Computed values

| formula | space group | case | theory | net atomic charge from Bader analysis for one Al atom 3.8 Å from the center of the defect [e] | net atomic charge from Bader analysis for one Al atom 4.2 Å from the center of the defect [e] | net atomic charge from Bader analysis for one N atom 4.3 Å from the center of the defect [e] | average Bader charge of 2 Al atoms 4.5 Å from the defect center [e] | average Bader charge of 2 Al atoms 4.6 Å from the defect center [e] | net atomic charge from Bader analysis for one Al atom 6.2 Å from the center of the defect [e] |
|---|---|---|---|---|---|---|---|---|---|
| wurtzite AlN | P63mc | Ca on Al's site next to Hf on Al's site, charge 0 | r2SCAN | 2.39 | 2.40 | -2.39 | 2.40 | 2.40 | 2.40 |